HSE06 run on OsGaAl (I4mm, No. 107) finished: theoretical bandgap energy = 0.8 eV
r2SCANh run on GaB3PAs3 (Cm, No. 8) finished: theoretical bandgap energy = 1.0 eV